We ran AMSET (r²SCAN's bands fitted to HSE06's, with spin-orbit coupling) on PdPtSeBr2 (space group Cm) (temperature: 300, bands: hse06, carriers: electrons, doping: 19) and found that its fraction of electron scattering due to polar phonons in the pure crystal at 300 K is 87 %, its polar optical phonon scattering rate of electrons in the pure crystal at 300 K is 53.2 per ps, its electron conductivity σn at 300 K (10¹⁹ electrons/cm³, AMSET) is 123 S/cm and its AMSET thermopower at n = 10¹⁹ cm⁻³ and T = 300 K is -288 μV K⁻¹.